PBEsol on r²SCAN geometries gives a primary knock-on tellurium atom in Sb2Te3 (tetradymite structure, recoil atom with 6 Sb bonds, 140-atom supercell at 0 K, r2SCAN+rVV10 equilibrium lattice, kicked along [0.07 -1 0.93 0.13], 47° off the nearest bond, line of flight 1.9 Å from the Te atom 4.0 Å ahead, one trajectory, recoil energy 13.1 eV) (remark: not checked against measurements) a trajectory's peak potential energy above that of the defect-free crystal of 8.46 eV.